Calculated properties

| Formula | Symmetry | Case | measured | Functional | Remark | Result |
|---|---|---|---|---|---|---|
| quartz (SiO<sub>2</sub>) | P3<sub>2</sub>21 | F<sub>O</sub>–B<sub>Si</sub> center, charge 0, atom: B with 3 O at 1.36 to 1.37 Å, part of the defect | - | HSE06 ΔSCF on r2SCAN geometries | such values missed their lab check, which had only other elements | ΔE<sub>B</sub>(B 1s) relative to B_Si (q = -1) 1.57 eV |
| subsurface interstitial F under the Al(111) surface | - | 2.0 F atoms/nm², most stable site 2.15 to 4.3 Å deep | - | rev-vdW-DF2 | this method missed its lab check on pure metals | solution energy E<sub>sol</sub> of F relative to HF(g) − ½ H<sub>2</sub>(g) (E<sub>sol</sub> < 0 exothermic) 0.10 eV |
| β-Ga<sub>2</sub>O<sub>3</sub> | C2/m | Mn<sub>Ga</sub> center, charge +1, spin 3/2, on the Ga site with 6 O at a mean 2.00 Å, about Cs symmetry, nucleus: Ga with 4 O at 1.82 to 1.89 Å, 3.31 Å from the atom with the most spin | - | PBEsol on HSE06 geometries | the isotropic part lacks core polarization | A<sub>iso</sub>(⁶⁹Ga) 8.75 MHz; anisotropic part (A∥ − a<sub>iso</sub>)/2 of the ⁶⁹Ga hyperfine interaction 0.95 MHz |
| interstitial O at the coincidence interface of tetragonal MoSi2(110) with bcc Ta(110) | - | most stable site, one solute atom per 1.06 nm², matched at 3:7 surface cells, rotated by 24.7°, Ta strained by 1.4% and -3.1% | - | r²SCAN | an idealized interface, with no sites tried inside the Ta | closest O-Ta separation at the solute atom 2.01 angstrom; net Bader charge of the O solute -1.38 e; Voronoi volume V<sub>V</sub> of solute O 10.8 Å³ |
| O vacancy near the SiO<sub>2</sub>/4H-SiC interface on the polar basal-plane faces | - | 3.1 Å into the amorphous SiO<sub>2</sub> from interface 1, the Si face (0001) of 4H-SiC against SiO<sub>2</sub>, site bonded to 2 Si | - | TASK | one site in one model; one charge is only metastable; the same calculation in HSE06 missed its lab check | (+1/0) charge transition level above the VBM of 4H-SiC -0.58 eV |
| YAl3N4 | Cm | Ta on Al's site, an ordered alloy, on the 2a site with 4 N neighbours at a mean 1.95 Å | - | HSE06 | - | max. stable charge state q 2 e |
| clean Ru(0001) surface | - | reaction Hf(NMe2)4 → C8H23HfN4* + H* (by C-H scission; Hf(NMe2)4 = tetrakis(dimethylamido)hafnium) at a full inhibitor layer of isopropanol (bound by iPrOH → C3H7O* + ½ H2; 3.8 per nm²), cell footprint 1.57 nm² | - | r2SCAN+rVV10 | not checked against measurements; the inhibitors move aside, over an unknown barrier | reaction energy to the adsorbed products, relative to the separated reactants -0.33 eV |
| gaseous GaH2(NH3) | - | name: amminedihydridogallium | - | ωB97M-V//ωB97X-D3(BJ) | - | E(cation//cation) − E(cation//neutral) -1.06 eV |
| formation of cyclo[CCHCHCHCHCH]* and OH* from C<sub>6</sub>H<sub>6</sub>* and O* on the (211) surface of iridium | - | - | - | r2SCAN+rVV10//rev-vdW-DF2 | the same calculation in rev-vdW-DF2 missed its lab check | barrier height from the separately adsorbed reactants 1.80 eV |
| a-HfO<sub>2</sub> with an OH site density of 6.7 sites/nm² | - | tetrakis(dimethylamido)hafnium adsorbed on a full inhibitor layer of trimethoxy(phenyl)silane (bound by SiPh(OMe)3 + H* → SiC8H11O2* + CH4O; 2.5 per nm²), less one molecule per cell,, lateral cell area 1.19 nm², under 10 Pa of gas | - | transition-state theory on ωB97M-V//r2SCAN+rVV10 | not checked against measurements; one patch of a glass that a learned potential made; the reference layer relaxed to a lower form; with estimated vibrations | log10 of the equilibrium site occupancy (fraction of sites) by the intact molecule at 250 °C, neglecting reactions -5.4 |
| O(2×1)/Mo(110) with threefold-hollow adsorption at θ_O = 0.5 | - | surface Mo atom (bonded to 10 Mo, and to O of the adsorbate; 1.2 Å below the adsorbate-free surface's top heavy atom) beside reacted HCOOH (split into CHO2 (on Mo) and H (on O)), surface concentration Γ = 0.89 nm⁻² | - | r2SCAN on r2SCAN+rVV10 geometries | other products may be lower | Bader atomic charge q(Mo) in the electronic ground state 0.25 e; Bader charge on core-ionised Mo, counting the hole's positive charge -0.18 e |
| w-AlN:Sc with Sc at 50% of cation sites | - | (0001) film, ε<sub>xx</sub> = ε<sub>yy</sub> = -1%, single SQS cell (Al<sub>24</sub>Sc<sub>24</sub>N<sub>48</sub>) | - | r2SCAN+rVV10 | not checked against measurements | longitudinal sound velocity v<sub>33</sub>^D 7.96 km/s |
| orthorhombic Hf0.5Zr0.5O2 between W(001) electrodes with 6.0 more O per nm² | - | W atom (bonded to 1 O at 2.16 Å and 10 W at 2.73 to 3.28 Å; bonded to the added O; 3.1 Å into the electrode from the electrode's outer plane that the polarization points towards) at interstitial O (3.0 Å into the electrode from the electrode's outer plane that the polarization points towards) in a stack | - | LAK ΔSCF on r2SCAN geometries | atoms' shifts narrowly missed their lab check; one small model of the interface; the stack has a lower, rebuilt form | W 4f7/2 CEBE (zero at E<sub>F</sub>, scale calibrated to one measured line) 31.44 eV; E<sub>B</sub>(W 4f) − mean E<sub>B</sub>(W 4f, defect-free electrode interior) 0.40 eV |
| the gas-phase dissociative ionization e⁻ + Sn(iPr)(NMe2)2 → Sn(NMe2)2 + iPr⁺ + 2 e⁻ | - | - | - | r2SCAN-D4//ωB97X-D3(BJ) | not checked against measurements | minimum energy thermochemically required for the reaction at 0 K 8.00 eV |
| a free-standing (111) film of 5 cation layers cut from polar orthorhombic (Pca21) Hf0.5Zr0.5O2 | - | polar axis c, Hf and Zr in alternate planes, with 2 × (O replaced by 2 F) on each face per 45 Å² cell | - | LDA on r2SCAN+rVV10 geometries | not checked against measurements | bulk energy difference ΔE, parent phase minus monoclinic (P21/c) phase 43.3 meV per cation; electron potential energy in vacuum outside the positive polar surface minus that outside the negative one -2.88 eV |
| phosphosilicate glass (PSG) with P:Si = 1:8 (Si<sub>32</sub>P<sub>4</sub>O<sub>74</sub> model) | - | one Kr atom | - | transition-state theory on rev-vdW-DF2 on r2SCAN+rVV10 geometries | not checked against measurements; the glass is a bond-switching model; uncertain by an order of magnitude or more; a real film may be far more permeable; in some cells the gas only turns or shifts at the saddle, or counted from a lower form of the glass | log10 permeability in mol/(m s Pa) at 25 °C (dilute-gas limit, median of 5 cells) -41.4; log10 permeability in mol/(m s Pa) at 200 °C (dilute-gas limit, median of 5 cells) -31.4; log10 permeability in mol/(m s Pa) at 400 °C (dilute-gas limit, median of 5 cells) -26.3; log10 permeability in mol/(m s Pa) at 900 °C (dilute-gas limit, median of 5 cells) -21.1 |
| cuprite (Cu<sub>2</sub>O) | - | Ru<sub>Cu</sub> center | - | r²SCAN | - | minimum Ru–O interatomic distance in charge state +1 1.97 angstrom; distance of the Ru atom from the lattice site, charge +1 0.00 angstrom; minimum Ru–O interatomic distance in charge state 0 1.99 angstrom; distance of the Ru atom from the lattice site, charge 0 0.00 angstrom; minimum Ru–O interatomic distance in charge state -1 1.99 angstrom; distance of the Ru atom from the lattice site, charge -1 0.03 angstrom |
| an isolated pair of neutral Mg and Ti atoms | - | lowest electronic state found, head-on collision, by centre-of-mass energy | - | scalar-relativistic ωB97M-V | not checked against measurements | distance of closest approach at 1000 eV 0.4195 angstrom; distance of closest approach at 3000 eV 0.2638 angstrom |
| oxygen incorporated at one Al lattice site 2.8 Å beneath the RuAl(100) surface (Al-terminated) | - | off-site relaxation of O | - | BEEF-vdW on rescaled rev-vdW-DF2 geometries | the same calculation in rev-vdW-DF2 missed its lab check on pure metals | reaction energy for substituting O for Al, consuming H<sub>2</sub>O(g) and releasing H<sub>2</sub>(g) and Al(s) 4.72 eV; solute segregation energy (zero at the corresponding site 5.8 Å deep, negative where this site is more stable) -0.23 eV |
| CsCl-type CaHg | Pm-3m | - | a = 3.758 Å (CsCl type) | r²SCAN | - | a-axis lattice constant 3.756 angstrom |
| second intermediate in the aqueous cleavage of the Si-N bond of Si(NHSiH3)2(NH2)-NH2 (a cluster model of silicon nitride) by HF with H3O⁺ | - | 3 further explicit waters, etchant at 1 mol/L, its parts already together, associative path; at this point: adduct | - | B3LYP-D4/C-PCM | - | d(Si–N) for the bond to the leaving group 1.963 angstrom; internuclear separation R(Si–F) of the new bond 1.717 angstrom; entering group–reaction centre–leaving group bond angle 176 degrees |
| elementary step CH<sub>3</sub>OH* → CH<sub>3</sub>O* + H* on CH<sub>2</sub>CHCH<sub>2</sub>-covered Rh(111) with 3.0 preadsorbed CH<sub>2</sub>CHCH<sub>2</sub> per nm² | - | 1.01 nm² of surface per periodic cell | - | RPBE//rev-vdW-DF2 | any barrier to entering the layer is left out | transition-state energy relative to the gas-phase reactant 1.21 eV |
| clean Si0.5Ge0.5(001)-2×1 | - | band of the Si-H stretch of SiH bonded to two Ge and Si (one mode per cell) at the reacting site after the step SiH2Cl2(g) → SiHCl2* + H* (at the two atoms of one dimer (bare Si and bare Si)), 2.5 nm² cell | - | rev-vdW-DF2 | the product may have lower forms | average bond length for the stretching mode 1.506 angstrom |
| gas-phase ion-pair formation e⁻ + Ta(SiMe3)Cl4 → TaCl4⁻ + SiMe3⁺ + e⁻ | - | - | - | PBE0-D3(BJ)//ωB97X-D3(BJ) | not checked against measurements; a ground state's spin is unsure | minimum energy thermochemically required for the reaction at 0 K 6.51 eV |
| bcc Mo(110) / about 7 Å of melt-quenched MoO2 / bcc W(110) junction | - | the lowest in energy of 3 small samples, listed from the bottom up, strained by up to 0.3%, close-packed rows parallel | - | LDA + Landauer transport | the same calculation in r2SCAN missed its lab check on sharp joins of pure metals; a learned potential made the glass; the film has reacted with the leads; its magnetic state is unsure | area-normalized resistance 5.71 fΩ m²; mean electron reflectance for upward incidence from the lower Mo 87.4 %; 1 − T̄ for electrons incident from the upper W (T̄ = mean transmission probability) 84.1 %; Landauer conductance per unit area 0.1502 ×10¹⁵ S/m² |
| Si2N2O | Cmc21 | vacancy of N, charge -2, spin 1/2, about C1 symmetry, nucleus: Si with 1 O at 1.69 Å, 2 N at 1.77 to 1.80 Å and 1 Si at 2.37 Å, 2.37 Å from the atom with the most spin | - | DD-PBE0 on HSE06 geometries | the isotropic part lacks core polarization | ²⁹Si isotropic hyperfine coupling constant -71.5 MHz; b(²⁹Si) (A∥ = a + 2b) -13.6 MHz |
| F-terminated amorphous Al<sub>2</sub>O<sub>3</sub> (7.2 F nm⁻²) | - | F atom (bonded to W, and to Al of the surface; one of 3 alike) of intact adsorbed WF6, surface concentration Γ = 0.90 nm⁻² | - | PBEsol ΔSCF on r2SCAN+rVV10 geometries | its lab check passed, but had no case like this; one small patch, and a learned potential made the glass; the surface is metastable, as it has a lower form; a bond of the surface opens | F 1s XPS peak position on a binding-energy scale zeroed at the adsorbate-free surface's vacuum level and calibrated with one measured line 692.53 eV |
| gaseous GaH2(AsH3)⁺ | - | singlet, cation of: (arsine)dihydridogallium | - | ωB97X-D3(BJ) | - | distance from central Ga to ligand H 1.534 angstrom; Ga–As separation 2.530 angstrom; smallest As–Ga–H bond angle 108 degrees; max. bond angle As-Ga-H 109 degrees; H–Ga–H valence angle 143 degrees |
| amorphous InGaZnO4 | - | In atom (neighbours O at 2.00, 2.05, 2.09 and 2.21 Å; nearest metal Zn at 2.96 Å; 2.36 Å from the defect) at an O vacancy (charge +2; the missing O was bonded to 3 In and 1 Zn; nearest metals In at 2.2 Å, Zn at 2.3 Å, In at 2.4 Å, In at 2.6 Å and Ga at 3.1 Å) | - | r²SCAN | such values missed their lab check, which had only other elements; a learned potential made the glass | C_Q (e²qQ/h) of ¹¹⁵In -395 MHz; EFG asymmetry parameter η 0.64 |
| polar o-ZrO<sub>2</sub> with 6.25% of the cations replaced by Si | - | (111) film, +1% biaxial strain, Zr<sub>30</sub>Si<sub>2</sub>O<sub>64</sub> SQS cell, homogeneous polarization switching via Pbcm with O crossing the cation planes | - | r2SCAN+rVV10 | the polar phase is strongly distorted | V‡ per cation site 33.76 Å³; theoretical band gap (at the transition state) 4.3 eV |
| HOCl⁺ → OH⁺ + Cl (gas phase) | - | - | - | ωB97M-V//ωB97X-D3(BJ) | not checked against measurements | E<sub>diss</sub> at 0 K 4.40 eV |
| the gas-phase dissociation CH2=CF → C2HF + H | - | parent molecule: 1-fluorovinyl radical | - | CCSD(T)//ωB97X-D3(BJ) | not checked against measurements | BDE at 0 K 2.15 eV |